First-principles data

## Ba5Mg4Ag (P4/mmm)
r2SCAN results
elastic shear modulus: 10.9 GPa
E-modulus: 27.2 GPa
Poisson's ratio: 0.25
density: 3.68 g/cm^3
bulk modulus under hydrostatic loading: 18.0 GPa
universal anisotropy factor A_U: 0.79

## triplite-type Co2(PO4)F
r2SCAN+U results
elastic shear modulus: 51.8 GPa
E-modulus: 138 GPa
Poisson's ratio: 0.33
density: 4.32 g/cm^3
bulk modulus under hydrostatic loading: 132 GPa
universal anisotropy factor A_U: 0.16

## Ca2AlVO5 (Cm)
r2SCAN+U results
elastic shear modulus: 75.3 GPa
E-modulus: 192 GPa
Poisson's ratio: 0.28
density: 3.67 g/cm^3
bulk modulus under hydrostatic loading: 143 GPa
universal anisotropy factor A_U: 0.12

## Ti4AuZnN2 (P-6m2, #187)
r2SCAN results
elastic shear modulus: 94.5 GPa
E-modulus: 239 GPa
Poisson's ratio: 0.26
density: 7.59 g/cm^3
bulk modulus under hydrostatic loading: 169 GPa
universal anisotropy factor A_U: 0.21

## Zr2Rh5Ir (Pbam)
r2SCAN results
elastic shear modulus: 128 GPa
E-modulus: 326 GPa
Poisson's ratio: 0.27
density: 12.1 g/cm^3
bulk modulus under hydrostatic loading: 240 GPa
universal anisotropy factor A_U: 0.42

## ε-lutetium sesquisulfide
r2SCAN results
elastic shear modulus: 34.7 GPa
E-modulus: 91.1 GPa
Poisson's ratio: 0.31
density: 6.26 g/cm^3
bulk modulus under hydrostatic loading: 81.8 GPa
universal anisotropy factor A_U: 0.15
expt.: density = 6.26 g/cm³ (corundum)

## trizinc diarsenate (Zn3(AsO4)2) (P21/c, #14)
r2SCAN results
elastic shear modulus: 35.8 GPa
E-modulus: 96.2 GPa
Poisson's ratio: 0.34
density: 4.93 g/cm^3
bulk modulus under hydrostatic loading: 101 GPa
universal anisotropy factor A_U: 0.46
expt.: Zn3(AsO4)2 (phase not stated): density = 4.913 g/cm³ (288 K)

## NiPtAs4 (P21/c, #14)
r2SCAN results
elastic shear modulus: 87.4 GPa
E-modulus: 216 GPa
Poisson's ratio: 0.24
density: 9.00 g/cm^3
bulk modulus under hydrostatic loading: 136 GPa
universal anisotropy factor A_U: 0.44

## Zn2GeAs3 (Cc)
r2SCAN results
elastic shear modulus: 23.4 GPa
E-modulus: 62.8 GPa
Poisson's ratio: 0.34
density: 5.31 g/cm^3
bulk modulus under hydrostatic loading: 67.4 GPa
universal anisotropy factor A_U: 1.2

## ScMn2Pt9 (P4/mmm, #123)
r2SCAN results
elastic shear modulus: 90.8 GPa
E-modulus: 240 GPa
Poisson's ratio: 0.32
density: 17.4 g/cm^3
bulk modulus under hydrostatic loading: 224 GPa
universal anisotropy factor A_U: 0.34

## Mg3Ir4Al7 (C2/m, #12)
r2SCAN results
elastic shear modulus: 55.0 GPa
E-modulus: 145 GPa
Poisson's ratio: 0.31
density: 7.40 g/cm^3
bulk modulus under hydrostatic loading: 127 GPa
universal anisotropy factor A_U: 1.4

## GaCrGeO6 (P42nm, #102)
r2SCAN+U results
elastic shear modulus: 123 GPa
E-modulus: 314 GPa
Poisson's ratio: 0.28
density: 5.64 g/cm^3
bulk modulus under hydrostatic loading: 233 GPa
universal anisotropy factor A_U: 1.2